DFT results

SiO2 on Si(111), Si atom (bonded to 4 Si at 2.31 to 2.54 Å; 2.5 Å from the defect's centre; 1.6 Å into the Si from the interface) at interstitial H (charge -1; 0.6 Å into the amorphous SiO2 from the interface) in a stack | r2SCAN ΔSCF on HSE06 geometries (remark: atoms' shifts narrowly missed their lab check; one small model of the interface; the frozen core made Si's shifts 12% too large in test molecules) | XPS binding-energy shift of Si 2p from the same atom's defect-free value: -1.23 eV
elemental silicon, Ti substitutional, charge 0, atom: Si with 3 Si at 2.34 Å and 1 Ti at 2.51 Å, 2.5 Å from the defect | r2SCAN ΔSCF (remark: such values missed their lab check; one k-point can split like atoms by about 0.3 eV; the frozen core may make Si's shifts 10 to 20% too large) | Si 2p core-level shift relative to the perfect crystal: -0.63 eV | Si 2p initial-state CLS vs. defect-free bulk: -0.60 eV | screening contribution to the Si 2p binding-energy shift with respect to the pristine crystal: -0.03 eV
SiO2 on the polar faces of 4H-SiC, Si atom (bonded to 1 H at 1.70 Å and 3 C at 1.80 to 1.83 Å; bonded to the added H; 6.1 Å into the 4H-SiC from the interface at the Si face (0001) of 4H-SiC) at interstitial H (charge +1; 4.5 Å into the 4H-SiC from the interface at the Si face (0001) of 4H-SiC) in a stack | r2SCAN ΔSCF on HSE06 geometries (remark: atoms' shifts narrowly missed their lab check; one small model of the interface; the frozen core made Si's shifts 12% too large in test molecules) | XPS binding-energy shift of Si 2p from the same atom's defect-free value: 1.08 eV